DFT results

Q: What does r²SCAN give for amorphous Fe59Zr19B14Y8 (remark: a learned potential made the glass)?
A: The density is 6.729 g/cm³, the mean coordination is 11.7, the mean bond length is 2.713 Å and the formation energy is 0.0155 eV/atom.

Q: What does r2SCAN+rVV10 give for Te0.49Ge0.35As0.16 glass (remark: a learned potential made the glass)?
A: The density is 5.380 g/cm³, the Young's modulus is 27.2 GPa, the mean coordination is 2.93, the mean bond length is 2.649 Å and the formation energy is 0.0689 eV/atom.

Q: What does r2SCAN+rVV10 give for Ta0.54Ge0.26Ti0.2O2.27 glass (remark: a learned potential made the glass)?
A: The density is 6.110 g/cm³, the Young's modulus is 85.3 GPa, the mean coordination of the cations is 5.27, the mean bond length is 1.904 Å and the formation energy is -2.75 eV/atom.

Q: What does r2SCAN+rVV10 give for hafnium lanthanum aluminum oxynitride glass (Hf0.67La0.22Al0.11O0.88N0.637) (remark: a learned potential made the glass)?
A: The density is 8.263 g/cm³, the Young's modulus is 126 GPa, the mean coordination of the cations is 5.69, the mean bond length is 2.199 Å and the formation energy is -2.80 eV/atom.

Q: What does r2SCAN+rVV10 give for Ge0.36Te0.33Sb0.31 glass (remark: a learned potential made the glass)?
A: The density is 5.791 g/cm³, the Young's modulus is 34.5 GPa, the mean coordination is 3.14, the mean bond length is 2.731 Å and the formation energy is 0.0943 eV/atom.

Task: estimate the r2SCAN+rVV10 result for germanium-arsenic-selenium glass (10 at.% Ge, 50 at.% As and 40 at.% Se) (remark: a learned potential made the glass).
Answer: density 4.504 g/cm³, Young's modulus 19.0 GPa, mean coordination 2.71, mean bond length 2.445 Å and formation energy -0.0237 eV/atom

Task: estimate the r2SCAN+rVV10 result for indium gallium zinc oxide glass (Ga/(In+Ga+Zn) = 0.4, Zn/(In+Ga+Zn) = 0.16) (remark: a learned potential made the glass).
Answer: density 6.080 g/cm³, Young's modulus 102 GPa, mean coordination of the cations 4.93, mean bond length 2.031 Å and formation energy -1.84 eV/atom

Q: What does r2SCAN+rVV10 give for Al0.91Si0.09Ox glass (remark: a learned potential made the glass)?
A: The density is 3.168 g/cm³, the Young's modulus is 160 GPa, the mean coordination of the cations is 4.55, the mean bond length is 1.798 Å and the formation energy is -3.20 eV/atom.

Task: estimate the r2SCAN+rVV10 result for zirconium oxynitride glass (ZrO0.8N0.8) (remark: a learned potential made the glass).
Answer: density 5.565 g/cm³, Young's modulus 148 GPa, mean coordination of the cations 5.88, mean bond length 2.159 Å and formation energy -2.61 eV/atom

Task: estimate the r2SCAN+rVV10 result for Sn0.55Ga0.19Si0.18Al0.08O1.86 glass (remark: a learned potential made the glass).
Answer: density 5.258 g/cm³, Young's modulus 102 GPa, mean coordination of the cations 5.13, mean bond length 1.955 Å and formation energy -2.08 eV/atom

Task: estimate the r2SCAN+rVV10 result for In0.57Sn0.28Al0.15O1.64 glass (remark: a learned potential made the glass).
Answer: density 6.369 g/cm³, Young's modulus 117 GPa, mean coordination of the cations 5.57, mean bond length 2.088 Å and formation energy -1.97 eV/atom

Q: What does a learned potential give for Se0.445Te0.335Ge0.22 glass?
A: The density is 4.600 g/cm³, the number density is 29.51 atoms/nm³ and the mean coordination is 2.483.

Task: estimate the r²SCAN result for amorphous Fe72P20Ni8 (remark: a learned potential made the glass).
Answer: density 7.233 g/cm³, mean coordination 12.2, mean bond length 2.548 Å and formation energy -0.117 eV/atom

Q: What does r2SCAN+rVV10 give for amorphous Hf55Ti45 oxide (remark: a learned potential made the glass)?
A: The density is 7.104 g/cm³, the Young's modulus is 130 GPa, the mean coordination of the cations is 6.01, the mean bond length is 2.032 Å and the formation energy is -3.54 eV/atom.

Task: estimate the r²SCAN result for non-crystalline Fe0.76Si0.14B0.1 (remark: a learned potential made the glass).
Answer: density 7.035 g/cm³, mean coordination 12.3, mean bond length 2.519 Å and formation energy -0.0381 eV/atom

Task: estimate the r2SCAN+rVV10 result for amorphous In15Ge13Te72 (remark: a learned potential made the glass).
Answer: density 5.615 g/cm³, Young's modulus 21.3 GPa, mean coordination 2.92, mean bond length 2.803 Å and formation energy -0.0683 eV/atom

Task: estimate the r2SCAN+rVV10 result for La0.38Bi0.28Te0.34O1.67 glass (remark: a learned potential made the glass).
Answer: density 6.492 g/cm³, Young's modulus 48.1 GPa, mean coordination of the cations 5.36, mean bond length 2.306 Å and formation energy -2.16 eV/atom

Task: estimate the r2SCAN+rVV10 result for S0.55Sb0.38As0.07 glass (remark: a learned potential made the glass).
Answer: density 4.150 g/cm³, Young's modulus 19.1 GPa, mean coordination 2.52, mean bond length 2.502 Å and formation energy -0.172 eV/atom

Q: What does r2SCAN+rVV10 give for Hf0.58W0.23Al0.19O2.13 glass (remark: a learned potential made the glass)?
A: The density is 7.758 g/cm³, the mean coordination of the cations is 5.73, the mean bond length is 2.004 Å and the formation energy is -3.21 eV/atom.

Task: estimate the r2SCAN+rVV10 result for Nb0.57La0.43O2.07 glass (remark: a learned potential made the glass).
Answer: density 5.291 g/cm³, Young's modulus 70.6 GPa, mean coordination of the cations 6.41, mean bond length 2.238 Å and formation energy -3.27 eV/atom

Task: estimate the a learned potential result for Se0.535As0.24Si0.115Ga0.11 glass.
Answer: density 4.039 g/cm³, number density 34.20 atoms/nm³ and mean coordination 2.774

Q: What does r2SCAN+rVV10 give for Hf0.9Ta0.1Ox glass (remark: a learned potential made the glass)?
A: The density is 9.316 g/cm³, the Young's modulus is 151 GPa, the mean coordination of the cations is 6.40, the mean bond length is 2.097 Å and the formation energy is -3.65 eV/atom.

Task: estimate the r²SCAN result for amorphous Fe38B28Co22Nb12 (remark: a learned potential made the glass).
Answer: density 7.615 g/cm³, mean coordination 11.9, mean bond length 2.461 Å and formation energy -0.0484 eV/atom

Task: estimate the r²SCAN result for Ni0.5W0.26N0.18Si0.06 glass (remark: a learned potential made the glass).
Answer: density 11.59 g/cm³, mean coordination 10.3, mean bond length 2.508 Å and formation energy -0.0144 eV/atom

Task: estimate the r²SCAN result for non-crystalline Fe0.75B0.14Co0.11 (remark: a learned potential made the glass).
Answer: density 7.564 g/cm³, mean coordination 12.4, mean bond length 2.505 Å and formation energy 0.0481 eV/atom

Q: What does a learned potential give for silicon magnesium tantalum oxynitride glass (Si0.69Mg0.19Ta0.12O1.36N0.34)?
A: The density is 3.323 g/cm³, the number density is 74.81 atoms/nm³ and the mean coordination of the cations is 4.273.

Task: estimate the r2SCAN+rVV10 result for Sn0.51Ga0.39Zn0.1O1.7 glass (remark: a learned potential made the glass).
Answer: density 6.032 g/cm³, Young's modulus 127 GPa, mean coordination of the cations 5.29, mean bond length 2.007 Å and formation energy -1.83 eV/atom

Q: What does r2SCAN+rVV10 give for Ge0.48S0.47Se0.05 glass (remark: a learned potential made the glass)?
A: The density is 3.714 g/cm³, the Young's modulus is 33.6 GPa, the mean coordination is 2.93, the mean bond length is 2.361 Å and the formation energy is -0.179 eV/atom.

Q: What does r2SCAN+rVV10 give for aluminum silicon lanthanum hafnium oxynitride glass (Al0.44Si0.34La0.15Hf0.07O0.749N0.638) (remark: a learned potential made the glass)?
A: The density is 4.293 g/cm³, the Young's modulus is 150 GPa, the mean coordination of the cations is 4.70, the mean bond length is 1.992 Å and the formation energy is -2.35 eV/atom.

Q: What does r2SCAN+rVV10 give for Zr0.66Ti0.19Hf0.15Ox glass (remark: a learned potential made the glass)?
A: The density is 5.901 g/cm³, the Young's modulus is 147 GPa, the mean coordination of the cations is 6.46, the mean bond length is 2.102 Å and the formation energy is -3.61 eV/atom.

Q: What does r2SCAN+rVV10 give for Se0.55Ga0.3Ge0.08S0.07 glass (remark: a learned potential made the glass)?
A: The density is 4.513 g/cm³, the Young's modulus is 31.8 GPa, the mean coordination is 3.06, the mean bond length is 2.417 Å and the formation energy is -0.496 eV/atom.

Task: estimate the r2SCAN+rVV10 result for Al0.54Y0.24Si0.17B0.05O1.58 glass (remark: a learned potential made the glass).
Answer: density 3.537 g/cm³, Young's modulus 115 GPa, mean coordination of the cations 4.81, mean bond length 1.923 Å and formation energy -3.30 eV/atom